{"compound": "ordered Hf0.5Zr0.5O2", "space_group": "Pc", "system": "+1% biaxial strain in the (010) plane", "method": "PET-OMat-S (machine-learned potential)", "atomic volume [A^3/atom]": 11.6}